Simulation summary

With r2SCAN, we obtain for monoclinic Fr2PbTl2 [C2/c] a states at the Fermi level of 0.25 per eV per atom. With r2SCAN, we obtain for CaMg14Co [Pm] a states at the Fermi level of 0.39 per eV per atom. With r²SCAN+U, we obtain for tetragonal BiMnO6Ru [P42nm] a states at the Fermi level of 0.064 per eV per atom. With r2SCAN, we obtain for tetragonal Ga4MnRu5 [P4/mmm] a states at the Fermi level of 0.64 per eV per atom. With r²SCAN+rVV10, we obtain for orthorhombic CaLaSb4 [Cmmm] a states at the Fermi level of 0.31 per eV per atom. Calculations on spinel NiRh2S4 with r2SCAN yield a states at the Fermi level of 0.50 per eV per atom. With r2SCAN, we obtain for cubic PdRh2S4 [Fd-3m] a states at the Fermi level of 0.63 per eV per atom. With r2SCAN, we obtain for tetragonal InMnNNi2 [P4/mmm] a states at the Fermi level of 0.46 per eV per atom. Calculations on monoclinic Au3Bi2In2 [C2/m] with r²SCAN+rVV10 yield a states at the Fermi level of 0.37 per eV per atom. With r2SCAN, we obtain for tetragonal Li4Pd3 [I4/mmm] a states at the Fermi level of 0.22 per eV per atom. Calculations on Pt6ZnGa [P4/mmm] with r2SCAN yield a states at the Fermi level of 0.75 per eV per atom. Calculations on orthorhombic AsPtS [Pca21] with r2SCAN yield a states at the Fermi level of 0.44 per eV per atom. Calculations on monoclinic Ca8CuSn2 [C2/m] with r2SCAN yield a states at the Fermi level of 0.48 per eV per atom. Calculations on cubic AlNi5Se8 [F-43m] with r2SCAN yield a states at the Fermi level of 0.35 per eV per atom. With r2SCAN, we obtain for La2Ge3 [P-1] a states at the Fermi level of 0.43 per eV per atom. With r2SCAN, we obtain for monoclinic Nb2Pd8Ti [C2/m] a states at the Fermi level of 0.57 per eV per atom. With r2SCAN, we obtain for ZrTa2AlC2 [P63/mmc] a states at the Fermi level of 0.24 per eV per atom. With r2SCAN, we obtain for monoclinic CuGaMg2 [P21/m] a states at the Fermi level of 0.30 per eV per atom. With r2SCAN, we obtain for triclinic AlGa2Mg4 [P-1] a states at the Fermi level of 0.35 per eV per atom. With r2SCAN, we obtain for hexagonal Ge2Ni3Sr [P63/mmc] a states at the Fermi level of 0.43 per eV per atom. Calculations on tetragonal AlLa2Zn7 [P-4m2] with r2SCAN yield a states at the Fermi level of 0.56 per eV per atom. Calculations on tetragonal Al3Au4MgY2 [P-4m2] with r2SCAN yield a states at the Fermi level of 0.49 per eV per atom. Calculations on orthorhombic Ga5Rh6Y [Cmmm] with r2SCAN yield a states at the Fermi level of 0.34 per eV per atom. With r2SCAN, we obtain for orthorhombic RuSiV [Ima2] a states at the Fermi level of 0.56 per eV per atom.